Simulation summary

| Crystal | Space group | System | Method | Average nearest-neighbor outward relaxation at the defect site [Å] | Maximum host-atom displacement Δr_max [Å] |
|---|---|---|---|---|---|
| ordered In0.6Al0.4N | R-3m | neutral vacant nitrogen site (VN) (site 3 of 3), 40 atoms per supercell | r²SCAN | 0.032 | 0.133 |